First-principles data

1. B5N3PAs (Imm2), +4.5% biaxial strain in the (100) plane, other dimensions held: B3PW91 theoretical band gap 1.59 eV
2. TiZrCN (R3m): HSE theoretical band gap 0.00 eV
3. MgTi3N (Pm-3m), on the lattice of MgZr3N: r²SCAN theoretical band gap 0.00 eV
4. T′-La2CuO4 (I4/mmm), +3% biaxial strain in the (110) plane: LDA theoretical band gap 0.00 eV